DFT results

fcc Pt
functional: vdW-DF3-opt1
mean density of states in a window of roughly ±0.2 eV centred on EF: 1.835 states/eV per atom
average Fermi velocity: 4.242 10⁵ m/s
Drude ħω_p (rms average over x, y and z): 8.742 eV
product of resistivity and electron mean free path, averaged over directions: 3.525 10⁻¹⁶ Ω m²
measured: plasma energy 5.15 eV (fcc, optical)